As measured, Al (Fm-3m) has a band gap of 0 eV (a metal, no gap). We ran r2SCAN meta-GGA on aluminium (space group Cm) and found that its calculated bandgap energy is 0.0 eV.
We ran r2SCAN meta-GGA on interstitial H in CrTi2N3 (space group C2/m) and found that its E$_{bind}$ (single H interstitial) is -2.40 eV, its ΔV$_{rel}$(H_i) is 4.1 Å^3 and its net cell magnetic moment change ΔM for one added H atom is 0.95 Bohr magnetons.
We ran r2SCAN meta-GGA on Fe$_3$Ni$_2$Sb$_4$ (space group P4$_2$/m) and found that its magnetic moment is 0.0 μ_B/atom.
We ran r2SCAN meta-GGA on HfTi$_3$C$_4$ (space group Pm$\bar{3}$m) and found that its calculated density is 7.12 g/cm³, its cohesive energy is 7.31 eV atom⁻¹ and its total DOS at the Fermi energy is 0.115 per eV per atom.